{"compound": "Sr2CaF6", "space_group": "P-3m1", "system": "neutral Sr vacancy, calculated in a cell of 36 atoms", "method": "LDA", "net spin magnetic moment per cell [Bohr magnetons]": 2, "largest single-site spin moment (m_max) [Bohr magnetons]": 0.195}
{"compound": "InGaO3", "space_group": "R32", "system": "Zn at the In position, 25% Zn doping", "method": "PBEsol", "net spin magnetic moment per cell [Bohr magnetons]": 0.998, "largest single-site spin moment (m_max) [Bohr magnetons]": 0.138}
{"compound": "SnS2", "system": "P at the S position in a sheet, 1/24 substitution", "method": "PBEsol", "net spin magnetic moment per cell [Bohr magnetons]": 1, "largest single-site spin moment (m_max) [Bohr magnetons]": 0.290}
{"compound": "stishovite (SiO2)", "system": "Sb at the Si position, 1/8 substitution", "method": "PBEsol+D3", "remark": "doubtful", "net spin magnetic moment per cell [Bohr magnetons]": 0.452, "largest single-site spin moment (m_max) [Bohr magnetons]": 0.141}